DFT results

ScAl3BN5 in Cm / DFT-r2SCAN / harmonic average of the effective mass of holes over crystal directions: 1.602 mₑ
orthorhombic Bi2S3 (bismuth sulphide) in Pccn, no. 56 / revTPSS / harmonic average of the effective mass of holes over crystal directions: 0.507 mₑ
monoclinic C2H5N3S3 in Cc, no. 9 / rVV10 / harmonic average of the effective mass of holes over crystal directions: 3.201 mₑ / polycrystalline shear modulus in the Voigt-Reuss-Hill approximation: 5.79 GPa / Hill-averaged Young's modulus: 15.61 GPa / ν_H: 0.347
cubic Ag3FO4S in P-43m, no. 215 / TPSS / harmonic average of the effective mass of holes over crystal directions: 1.389 mₑ
tetragonal Ca3HfO7Ti in I4mm, no. 107, under an applied pressure of 16 GPa / DFT-PBEsol / harmonic average of the effective mass of holes over crystal directions: 1.284 mₑ
trigonal La3LuO9Y2 in P3m1, no. 156 / DFT-r2SCAN (remark: doubtful) / harmonic average of the effective mass of holes over crystal directions: 4.928 mₑ
triclinic C8H12S4 in P-1, no. 2, under an applied pressure of 3 GPa / HSE06+D3 (remark: doubtful) / harmonic average of the effective mass of holes over crystal directions: 2.075 mₑ
C9H11ClN2O in P-1, at 1.5 GPa / SCAN+rVV10 (remark: doubtful) / harmonic average of the effective mass of holes over crystal directions: 1.667 mₑ
tetragonal perovskite strontium tin oxide / DFT-r2SCAN (remark: doubtful) / harmonic average of the effective mass of holes over crystal directions: 1.799 mₑ
AgBC4N4 in P-43m, at 6 GPa / GLLB-SC (remark: doubtful) / harmonic average of the effective mass of holes over crystal directions: 3.234 mₑ
monoclinic Al5As2N3 in C2, no. 5 / vdW-DF2 (remark: doubtful) / harmonic average of the effective mass of holes over crystal directions: 1.536 mₑ
orthorhombic Al2TiO5 (dialuminium titanium pentaoxide) in Pnnm, no. 58, under an applied pressure of 10 GPa / MS2 (remark: doubtful) / harmonic average of the effective mass of holes over crystal directions: 3.293 mₑ
orthorhombic Hf2O8SiTi in Cmm2, no. 35, -2% (001) biaxial strain / DFT-PBEsol / harmonic average of the effective mass of holes over crystal directions: 2.084 mₑ / energy relative to the unstrained structure: 11.89 meV/atom / mean in-plane stress (negative in compression): -8.836 GPa
trigonal ordered In0.5Ga0.5N in P-3m1, no. 164 / DFT-r2SCAN (remark: doubtful) / harmonic average of the effective mass of holes over crystal directions: 0.677 mₑ
monoclinic Ag2GeS3 in Cc, no. 9 / DFT-r2SCAN / harmonic average of the effective mass of holes over crystal directions: 0.504 mₑ
rhombohedral CsRhS2 in R3m, no. 160 / DFT-r2SCAN / harmonic average of the effective mass of holes over crystal directions: 1.237 mₑ / polycrystalline shear modulus in the Voigt-Reuss-Hill approximation: 37.16 GPa / Hill-averaged Young's modulus: 94.55 GPa / C11: 135.1 GPa / C12: 48.40 GPa